Simulation summary

DFT (PBEsol) predicts that Co4Fe8Ni3Pd (Pmm2, No. 25) has a mean nearest-neighbour (NN) distance of palladium for a coordination number of 12 of 2.554 Å.